(0 1 0) InCa2 surface (space group Pnma), 8.0 Å slab by PET-OMAD-S (machine-learned potential) => specific surface energy 0.62 J m-2
(10-10) WZ indium monoarsenide surface, 15.1 Å slab by RPBE (remark: doubtful: it includes the strain energy of another functional's geometry) => specific surface energy 0.30 J m-2; vs lab value: InAs (F-43m): surface energy 0.43 J/m² (single crystal, (110) face, indentation)
(0001) β-trisilicon tetranitride surface, 7.3 Å slab by PET-MAD-S 1.6 (machine-learned potential) => specific surface energy 3.00 J m-2; vs lab value: Si3N4 (phase not stated): mean surface energy 1.8 J/m² (clean powder surface)
(0 0 1) gamma-TaNO surface, 19.2 Å slab by PET-MAD-S 1.6+D3(BJ) (machine-learned potential) => specific surface energy 1.40 J m-2
(1 1 0) niobium monophosphide surface (space group I41md), 4.7 Å slab by MS2 (remark: doubtful: it includes the strain energy of another functional's geometry) => specific surface energy 2.15 J m-2
(11-20) Ga3PAsSb surface (space group P3m1), 8.1 Å slab by r²SCAN+D3(BJ) (remark: doubtful: it includes the strain energy of another functional's geometry) => specific surface energy 0.74 J m-2
(1 0 0) Ni2CeGe2 surface (space group I4/mmm), 4.1 Å slab by r²SCAN (remark: doubtful: it includes the strain energy of another functional's geometry) => specific surface energy 1.48 J m-2
(11-20) InScO3 surface (space group R3c), 5.4 Å slab by SevenNet-l3i5 (machine-learned potential) => specific surface energy 1.22 J m-2
(1 1 0) TaTiSi4 surface (space group F222), 8.3 Å slab by PBE => specific surface energy 2.39 J m-2
(0 1 0) Ge2N2O surface (space group Cc), 5.4 Å slab by PBEsol => specific surface energy 1.10 J m-2
(11-20) ordered Hg0.5Cd0.5S0.5Te0.5 surface (space group P3m1), 8.7 Å slab by PBE (remark: doubtful: it includes the strain energy of another functional's geometry) => specific surface energy 0.09 J m-2
(0 0 1) rock-salt scandium monoantimonide surface, 17.7 Å slab by RPBE (remark: doubtful: it includes the strain energy of another functional's geometry) => specific surface energy 0.40 J m-2
(1 0 0) Ru2ThGe2 surface (space group I4/mmm), 6.4 Å slab by r²SCAN => specific surface energy 2.03 J m-2
(1 1 1) cubic strontium difluoride surface (space group Fm-3m), 10.0 Å slab by PET-MAD-S 1.6 (machine-learned potential) => specific surface energy 0.45 J m-2; vs lab value: surface energy 0.42 J/m² (single crystal, (111) face, cleavage)
(1 1 0) NiPtV surface (space group Pmmm), 8.5 Å slab by MACE-MPA-0 (machine-learned potential) => specific surface energy 1.94 J m-2
(11-20) NbZrN2 surface (space group P-6m2), 9.2 Å slab by optB88-vdW (remark: doubtful: it includes the strain energy of another functional's geometry) => specific surface energy 2.65 J m-2
(11-20) ordered Zr0.25Ti0.75N surface (space group R-3m), 4.6 Å slab by PET-MAD-S 1.6 (machine-learned potential) => specific surface energy 3.08 J m-2
CoNi2Cu (space group Pmm2), (110) surface, 6.0 Å film by MACE-MPA-0 (machine-learned potential) => specific surface energy 1.85 J m-2
(11-20) RhMo surface (space group P-6m2), 6.9 Å slab by PET-OMat-S (machine-learned potential) => specific surface energy 2.54 J m-2
(11-20) PdCo2 surface (space group P-3m1), 6.6 Å slab by LDA (remark: doubtful: it includes the strain energy of another functional's geometry) => specific surface energy 2.69 J m-2
(1 0 0) PdPtGeSi surface (space group Pmn21), 5.4 Å slab by r²SCAN (remark: doubtful: it includes the strain energy of another functional's geometry) => specific surface energy 1.38 J m-2
(0 0 1) NiCoFe2 surface (space group Cmcm), 4.1 Å slab by PBEsol (remark: doubtful: it includes the strain energy of another functional's geometry) => specific surface energy 2.31 J m-2
(1 0 0) CuBiSeO surface (space group P4/nmm), 3.9 Å slab by PET-OMat-S (machine-learned potential) => specific surface energy 0.34 J m-2
(11-20) CoMn surface (space group P-6m2), 6.1 Å slab by r²SCAN (remark: doubtful: it includes the strain energy of another functional's geometry) => specific surface energy 1.48 J m-2